{"formula": "Ta4Zr", "sg": "I4/m", "xc": "PET-OMat-S (machine-learned potential)", "ΔEf [eV/atom]": 0.07}
{"formula": "C4H5N3Te", "sg": "P-1", "xc": "rVV10", "ΔEf [eV/atom]": 0.04}
{"formula": "Ir6AgPt", "sg": "P4/mmm", "xc": "LDA", "remark": "doubtful: it includes the strain energy of another functional's geometry", "ΔEf [eV/atom]": 0.28}
{"formula": "InAlSe2", "sg": "P4/mmm", "xc": "PET-OMat-S (machine-learned potential)", "ΔEf [eV/atom]": -0.38}
{"formula": "AlGa4N2As3", "sg": "R3m", "xc": "r2SCAN+D4", "ΔEf [eV/atom]": -0.32}
{"formula": "CuAgSe6", "sg": "C2/m", "xc": "HSE06", "remark": "doubtful: it includes the strain energy of another functional's geometry", "ΔEf [eV/atom]": 0.03}
{"formula": "SnPt2S3Se3", "sg": "P3m1", "xc": "RPA@r2SCAN", "ΔEf [eV/atom]": -0.42}
{"formula": "WNa3O4", "sg": "I-42m", "xc": "PBEsol", "remark": "doubtful: a missing or small moment may come from starting with too little spin, or none", "ΔEf [eV/atom]": -1.86}
{"formula": "GaAl5NP3As2", "sg": "Pm", "xc": "LDA", "remark": "doubtful: it includes the strain energy of another functional's geometry", "ΔEf [eV/atom]": -0.52}
{"formula": "InGa5N6", "sg": "Pmm2", "xc": "PET-OMat-S (machine-learned potential)", "ΔEf [eV/atom]": -0.40}
{"formula": "C18H16O2", "sg": "P21/c", "xc": "HSE06+D3(BJ)", "remark": "doubtful: it includes the strain energy of another functional's geometry", "ΔEf [eV/atom]": -0.12}
{"formula": "Sc3PO2", "sg": "C2/c", "xc": "PBEsol", "ΔEf [eV/atom]": -2.42}
{"formula": "Al3Au5", "sg": "P4/mmm", "xc": "HSE06", "ΔEf [eV/atom]": -0.33}
{"formula": "Mo3TaSe8", "sg": "P-3m1", "xc": "MS-B86bl", "remark": "doubtful: it includes the strain energy of another functional's geometry", "ΔEf [eV/atom]": -0.42}
{"formula": "TaWAs2", "sg": "Imm2", "xc": "r2SCAN", "ΔEf [eV/atom]": -0.27}
{"formula": "MgNi2B2", "sg": "I4/mmm", "xc": "LDA", "ΔEf [eV/atom]": -0.30}